compound  symmetry  functional  net magnetization [μB/atom]
BaAl₃  #166  DFT (r2SCAN)  0.00
Li₄B₃N₃Te₂  #150  HSE06+D3  0.00
AcScO₃  #167  DFT (r2SCAN)  0.00
LiMg₃NbO₆  #5  r2SCAN+rVV10  0.00
LaPd₂Tl  #225  DFT (r2SCAN)  0.00
LiNb3O3  Pm-3m  DFT (r2SCAN)  0.00
AgCu₂PS₄  #31  DFT (r2SCAN)  0.00
CaCuAs  #194  DFT (r2SCAN)  0.00
La2RuIr  I4/mmm  r2SCAN+rVV10  0.00
Nb6Mo3O18(SeO3)4(SeO4)2  Cm  HSE06+D3  0.00
Ir₂GeSi  #26  DFT (r2SCAN)  0.00
Ba₄ZnN₃F  #107  r2SCAN+rVV10  0.00
Mo₉Ge  #166  DFT (r2SCAN)  0.00
LuAlB₂O₆  #15  DFT (r2SCAN)  0.00
Ba3ZnON2  P4/mmm  r2SCAN+rVV10  0.00
RuSb  #62  DFT (r2SCAN)  0.00
Cs₂Pd₃Hg₅  #166  DFT (r2SCAN)  0.00
Pb₂LaF₇  #44  DFT (r2SCAN)  0.00
Lu₂Pt₂Cu  #127  DFT (r2SCAN)  0.00
CaSiAs2  I-42d  DFT (r2SCAN)  0.00
Th₂Rh₂Pb  #65  DFT (r2SCAN)  0.00
SrAlH₄I  #2  DFT (r2SCAN)  0.00
BaBiO₂I  #129  r2SCAN+rVV10  0.00
SrLuPd₂  #225  DFT (r2SCAN)  0.00